Crystal	System	Method	Remark	Result
bilayer of GaSe-type Ga2SeTe (Se-Ga-Ga-Te from the bottom) on ZrSe2 sliding from AbC AbbA to AbC BccB stacking	sites lettered from the bottom, anions in capitals, strained to a common lattice	rev-vdW-DF2	not checked against measurements	lattice constant 3.856 Å
In₂S₃ bilayer of the α-In₂Se₃ type, fourfold faces on the outside, going from AbBcA BaCcB to AbBcA CbAaC stacking by sliding	at -2% biaxial strain, sites lettered from the bottom, anions in capitals	rev-vdW-DF2	not checked against measurements; a layer's own planes slip at some shifts, so it may keep its form only by symmetry	lattice constant (fixed at the lone layer's with this strain) 3.813 Å; change in the electrostatic potential step (vacuum above minus below) -26.4 mV; switchable 2D polarization (half the magnitude of the change in the vertical dipole per area) 0.117 pC/m; peak interlayer shear stress 366 MPa